Within r2SCAN ΔSCF, an O atom (bonded to 2 Al at 1.83 to 1.91 Å and 1 Y at 2.26 Å; bonded to the added Y; 4.2 Å into the amorphous Al2O3 from the electrode's outer plane) at Y on Al's site (3.6 Å into the amorphous Al2O3 from the electrode's outer plane) in a stack of amorphous Al2O3 between TiN(001) electrodes with 5.2 more O per nm² (remark: atoms' shifts narrowly missed their lab check; one small model of the interface; the stack has a lower, rebuilt form; includes a wider rearrangement of the stack; atoms move off their sites; the oxide's binding energies are probably too high) is found to have a core-level O 1s binding energy (from the Fermi level, calibrated to one measured line) of 529.95 eV.
An O atom (bonded to 2 Al and Ni of the surface) of adsorbed atomic O on clean NiAl(110) (adsorbed at an areal density of 1.08/nm²) was studied in RPBE ΔSCF on r2SCAN+rVV10 geometries (remark: its lab check passed, but had no case like this), where its core-level O 1s binding energy (from the Fermi level, calibrated to one measured line) equals 529.74 eV.